{"formula": "Al3BP4", "sg": "P-43m, No. 215", "xc": "r2SCAN meta-GGA", "V/N [Å^3/atom]": 18}
{"formula": "Ga3AlIn2Sb2As4", "sg": "C2, No. 5", "xc": "DFT (PBEsol)", "V/N [Å^3/atom]": 27}
{"formula": "Cs2SnCl3I3", "sg": "Fmm2", "xc": "DFT (PBE)", "V/N [Å^3/atom]": 43}
{"formula": "Al2GaCa3Sb", "sg": "Imm2, No. 44", "xc": "DFT (PBE)", "V/N [Å^3/atom]": 27}